SnPbSSe (space group Pmn21), 4 + 4 superlattice by rVV10 → crystal density 6.405 g/cm³, average nearest-neighbor distance 2.860 Å, a-axis lattice constant 4.265 Å, b-axis lattice constant 24.13 Å, c-axis length 4.401 Å, avg. distance from Sn to its 3 NNs 2.809 Å
orthorhombic Cd₂SeSO₈ (space group #38), superlattice with a 1 + 1 repeat by MACE-MPA-0 (machine-learned potential) → bulk modulus B_0 51 GPa
Ag2Ga2SeSTe2 (space group P3m1), 1 + 1 superlattice by PBEsol → crystal density 7.043 g/cm³, average nearest-neighbor distance 2.714 Å, a-axis lattice constant 3.779 Å, c-axis length 13.75 Å, avg. distance from Se to its 6 NNs 2.727 Å, avg. distance from S to its 6 NNs 2.657 Å
monoclinic Cu₂OSe (space group #5) by PBE → electronic density of states near the Fermi level (within about 0.4 eV) 0.395 states/eV per atom